Simulation summary

crystal; symmetry; system; functional; remark; valence band maximum below the vacuum level [eV]
(001)-oriented CoSi3P3 surface; P21; terminated by P over SiP, from the bulk band edges; r2SCAN; -; 5.77
(91-1)-oriented KCr5S8 surface; C2/m; terminated by CrS3 (out of KCr5S8) over KCr4S5 (out of KCr5S8) and KCr5S8, from the bulk band edges; r2SCAN; -; 5.30
(101)-oriented NaMgAs surface; P4/nmm; terminated by Na over Mg, from the bulk band edges; r2SCAN; -; 3.55
(10-1)-oriented Ga27As26N surface; P1; terminated by Ga over Ga8As9, from the bulk band edges; r2SCAN; -; 5.09
(010)-oriented monoclinic Y2MoO6 surface; -; terminated by 2 O over 2 O, 2 O and Y, from the bulk band edges; r2SCAN; -; 7.09
(110)-oriented Te2SO7 surface; Pmn21; terminated by O over 2 O, from the bulk band edges; HSE06; -; 8.57
(100)-oriented Sm2(CN2)3 surface; C2/m; terminated by N over C, from the bulk band edges; HSE06; 4f levels left out; 6.23
(010)-oriented AgPS surface; Pnma; terminated by AgPS over AgPS, from the bulk band edges; HSE06; -; 5.45
(10-12)-oriented ZnMnSnF6 surface; P-31c; terminated by 2 F over F, from the bulk band edges; r2SCAN+U; -; 6.02
(121)-oriented vanadium monoxide surface; Pmmn; terminated by VO over VO, from the bulk band edges; r2SCAN+U; -; 2.79
(001)-oriented barium metaniobate surface; Pmma; terminated by 2 O over Nb2O2, from the bulk band edges; r2SCAN; -; 6.76
SrCaZn2F8; I-4; (112) surface, ending in F over F and F, from the bulk band edges; HSE06; -; 10.22
(100)-oriented triclinic strontium pyrovanadate surface; -; terminated by 2 O over O, from the bulk band edges; HSE06; -; 8.60
(100)-oriented KZn(BH4)Cl2 surface; P21/m; terminated by a half layer of K over H and Cl, from the bulk band edges; HSE06; -; 6.43
(110)-oriented Mg3HgS4 surface; P-43m; terminated by MgHgS2 over Mg2S2, from the bulk band edges; HSE06; -; 7.10
(331)-oriented α-lithium oxide surface; -; terminated by Li over O, from the bulk band edges; r2SCAN; -; 4.87
NbS2F2; P-1; (10-2) surface, ending in half a plane of S over half a plane of S and F, from the bulk band edges; r2SCAN+rVV10; -; 5.74
CuInGeSe4; I-4; (001) surface, ending in Ge over 2 Se, from the bulk band edges; HSE06; -; 5.70
(210)-oriented Ba2MgSeO6 surface; Fm-3m; terminated by a half layer of Ba2O2 over O, from the bulk band edges; r2SCAN; -; 4.82
(2-10)-oriented Ag(AsF6)2 surface; P-1; terminated by 2 F (out of Ag(AsF6)2) over AgAs2F10 (out of Ag(AsF6)2) and Ag(AsF6)2, from the bulk band edges; r2SCAN+rVV10; -; 9.91
(10-10)-oriented molybdenum dinitride surface; P63/mmc; terminated by Mo over 4 N, from the bulk band edges; r2SCAN; -; 4.26
(010)-oriented potassium hexachlorostannate surface; P21/c; terminated by Cl over Cl, from the bulk band edges; r2SCAN+rVV10; -; 7.84
(10-10)-oriented KZnSb surface; P63/mmc; terminated by Zn (out of ZnSb) over Sb (out of ZnSb) and 2 K, from the bulk band edges; r2SCAN+rVV10; -; 2.99
(001)-oriented rubidium tungstate surface; C2/m; terminated by 2 O over W, from the bulk band edges; r2SCAN; -; 7.20